Calculated properties

MnFe4Ga(11-1) slab (P-1, triclinic) by r2SCAN => surface energy per unit area 2.13 J/m2
V2FeB2(110) slab (P4/mbm, tetragonal) by r2SCAN => surface energy per unit area 3.80 J/m2
Zr2Si (I4/mcm, tetragonal) by r2SCAN => net magnetic moment μ 0.00 μB per atom
Sb3Te(021) slab (Cmcm, orthorhombic) by r2SCAN+rVV10 => surface energy per unit area 0.33 J/m2